compound, symmetry, case, theory, remark, result, observed
Ag3Mg, P6_3/mmc, fixed MgCd3 cell, DFT-PBEsol, -, lowest optical phonon frequency at Γ (imaginary shown as negative) 59.29 cm-1, -
AgORb, P4/nmm, -, SevenNet-l3i5+D3(BJ) (machine-learned potential), doubtful: it relaxed to a cell whose proportions differ from the given one's by over 8%, lowest optical phonon frequency at Γ (imaginary shown as negative) -77.23 cm-1, -
SeSn, -, nanosheet, PET-OMat-S (machine-learned potential), -, lowest optical phonon frequency at Γ (imaginary shown as negative) 47.49 cm-1, -
L12 PtNi3, Pm-3m, -, DFT-PBE, -, lowest optical phonon frequency at Γ (imaginary shown as negative) 149.7 cm-1, -
Co5Mg3O8, P3m1, -, MACE-MPA-0 (machine-learned potential), not the ground state, lowest optical phonon frequency at Γ (imaginary shown as negative) 50.26 cm-1, -
O2Zr, P2_1/c, fixed TiO2 cell, DFT-PBEsol, -, "lowest optical phonon frequency at Γ (imaginary shown as negative) 182.7 cm-1; relative permittivity εr (electronic contribution, averaged over directions) 5.579; direction-averaged n(0) 2.362", "unstrained O2Zr (phase not stated): electronic permittivity = 4.8 (refractive index squared), refractive index = 2.13"
SSeZn2, P3m1, -0.75% [11-20] uniaxial strain, DFT-PBE, -, lowest optical phonon frequency at Γ (imaginary shown as negative) 58.31 cm-1, -
CdI2-type HfSe2, -, -3% equibiaxial strain in (0001), DFT (LDA), -, lowest optical phonon frequency at Γ (imaginary shown as negative) 116.6 cm-1, -
Al3O6Sc, Cm, -, SevenNet-l3i5 (machine-learned potential), -, lowest optical phonon frequency at Γ (imaginary shown as negative) 140.8 cm-1, -
NTi, -, "uniaxial strain ∥ [111]: -3.6%, transverse dimensions constant", SevenNet-0 (machine-learned potential), -, lowest optical phonon frequency at Γ (imaginary shown as negative) 514.3 cm-1, -
SiGe, Ama2, -0.8% uniaxial strain along [100], DFT-PBEsol, -, lowest optical phonon frequency at Γ (imaginary shown as negative) 63.64 cm-1, -
RuAl2, I4/mmm, -, DFT-PBE, -, lowest optical phonon frequency at Γ (imaginary shown as negative) 244.7 cm-1, -